Computed values

1. RhCo(100) (Pmmn, no. 59), t_film = 9.1 Å: r²SCAN density of states within about 0.2 eV of the Fermi level 0.843 states/eV per atom, spin polarisation near the Fermi level -45.01 %, largest spin moment on one atom 2.203 μB